DFT results

LDA predicts that CdPbSe2 (space group #156) (remark: doubtful) has a direction-averaged hole mass mh (harmonic mean) of 0.489 m_0.